Calculated properties

With DFT (PBEsol), we obtain for one zirconium atom adsorbed on a graphene sheet (remark: the same calculation in r2SCAN+rVV10 missed its lab check on barriers) a hopping diffusion barrier E_hop along the lowest-barrier direction of 0.662 eV.
Calculations on an In atom (bonded to 5 O; 3.86 Å from the defect) at an O vacancy holding one H (charge -1; as H on metal; the missing O was bonded to 1 In and 3 Zn; nearest metals Zn at 1.5 Å, Zn at 1.8 Å, In at 2.0 Å, Zn at 2.5 Å and Zn at 3.1 Å) in amorphous In-Zn mixed oxide with a molar In-to-Zn ratio of 1:3 with HSE06 on r2SCAN geometries (remark: such values missed their lab check, which had only other elements; a learned potential made the glass; it may ionize in a larger cell; metals trap two of the electrons, and in HSE06 such forms are almost never as stable as charge +1) yield a C_Q(¹¹⁵In) of 251 MHz.
With HSE06 on r2SCAN geometries, we obtain for an In atom (with a share of the trapped electrons; neighbours O at 2.14, 2.16, 2.45 and 2.48 Å; nearest metal In at 2.97 Å; 2.95 Å from the defect) at interstitial H (charge -1; as a hydroxyl; nearest metals Zn at 2.5 Å, In at 2.8 Å, Ga at 2.9 Å, In at 2.9 Å and Ga at 3.5 Å) in low-density amorphous InGaZnO4 (4.75 g/cm³) (remark: such values missed their lab check, which had only other elements; a learned potential made the glass; it may ionize in a larger cell; metals trap two of the electrons, and in HSE06 such forms are almost never as stable as charge +1; includes a lasting rearrangement of the glass) a C_Q(¹¹⁵In) of 372 MHz and an asymmetry parameter of the nuclear quadrupole interaction of 0.70.
Calculations on gaseous MoCl3(PMe3)⁻ (anion of: trichloro(trimethylphosphine)molybdenum) with ωB97M-V//ωB97X-D3(BJ) yield a multiplicity of the electronic ground state of 5.